{"compound": "CH4 adsorbed on the Ir (111) facet", "method": "optB88-vdW//rev-vdW-DF2", "remark": "the same calculation in rev-vdW-DF2 missed its lab check on binding energies", "harmonic free energy of adsorption at 10 Pa and 200 °C [eV]": 0.63, "harmonic free energy of adsorption at 10 Pa and 300 °C [eV]": 0.78, "harmonic free energy of adsorption at 10 Pa and 400 °C [eV]": 0.93}
{"compound": "MoOF4 adsorbed on Mo(110)", "method": "r²SCAN+rVV10//rev-vdW-DF2", "remark": "the same calculation in rev-vdW-DF2 missed its lab check on binding energies", "harmonic free energy of adsorption at 10 Pa and 200 °C [eV]": -2.82, "harmonic free energy of adsorption at 10 Pa and 300 °C [eV]": -2.55, "harmonic free energy of adsorption at 10 Pa and 400 °C [eV]": -2.27}
{"compound": "CH2NH adsorbed on Si-terminated NbSi2(10-12)", "method": "rev-vdW-DF2", "remark": "this method missed its lab check on binding energies", "harmonic free energy of adsorption at 10 Pa and 200 °C [eV]": -0.55, "harmonic free energy of adsorption at 10 Pa and 300 °C [eV]": -0.27, "harmonic free energy of adsorption at 10 Pa and 400 °C [eV]": 0.00}
{"compound": "CH3C(CH2)OH adsorbed on the Ru (0001) facet", "method": "r²SCAN+rVV10//rev-vdW-DF2", "remark": "the same calculation in rev-vdW-DF2 missed its lab check on binding energies", "harmonic free energy of adsorption at 10 Pa and 200 °C [eV]": -0.54, "harmonic free energy of adsorption at 10 Pa and 300 °C [eV]": -0.26, "harmonic free energy of adsorption at 10 Pa and 400 °C [eV]": 0.02}
{"compound": "cyclo[CH2CH2CH2CH2CHCH]* on Ru/Si-terminated CsCl-type RuSi(110)", "method": "optB88-vdW//rev-vdW-DF2", "remark": "the same calculation in rev-vdW-DF2 missed its lab check on binding energies", "harmonic free energy of adsorption at 10 Pa and 200 °C [eV]": 0.38, "harmonic free energy of adsorption at 10 Pa and 300 °C [eV]": 0.64, "harmonic free energy of adsorption at 10 Pa and 400 °C [eV]": 0.90}
{"compound": "AlCpCl2 adsorbed on Al-terminated Al3Ti(110)", "method": "rev-vdW-DF2", "remark": "this method missed its lab check on binding energies", "harmonic free energy of adsorption at 10 Pa and 200 °C [eV]": -0.83, "harmonic free energy of adsorption at 10 Pa and 300 °C [eV]": -0.55, "harmonic free energy of adsorption at 10 Pa and 400 °C [eV]": -0.28}
{"compound": "CH3F/C54-TiSi2(111) (Si-terminated)", "method": "rev-vdW-DF2", "remark": "this method missed its lab check on binding energies", "harmonic free energy of adsorption at 10 Pa and 200 °C [eV]": 0.77, "harmonic free energy of adsorption at 10 Pa and 300 °C [eV]": 0.95, "harmonic free energy of adsorption at 10 Pa and 400 °C [eV]": 1.14}
{"compound": "Si-terminated IrSi(011) slab (axes b < a < c) carrying adsorbed CH3Cl", "method": "r²SCAN+rVV10//rev-vdW-DF2", "remark": "the same calculation in rev-vdW-DF2 missed its lab check on binding energies", "harmonic free energy of adsorption at 10 Pa and 200 °C [eV]": 0.47, "harmonic free energy of adsorption at 10 Pa and 300 °C [eV]": 0.68, "harmonic free energy of adsorption at 10 Pa and 400 °C [eV]": 0.88}